Crystal  Case  Method  Remark  ¹⁷⁷Hf isotropic hyperfine parameter a_iso [MHz]  ¹⁷⁷Hf anisotropic hyperfine parameter b (A∥ = a + 2b) [MHz]
monoclinic hafnium(IV) oxide  complex formed by substitutional Zr on the Hf site and substitutional S on the O site, charge -1, spin 1/2, on the O site with 3 Hf at a mean 2.08 Å, about C1 symmetry, nucleus: Hf with 7 O at 2.05 to 2.27 Å, 3.16 Å from the atom with the most spin  DD-PBE0 on HSE06 geometries  hardly checked against measurements for such a metal; the isotropic part lacks core polarization  -13.9  3.61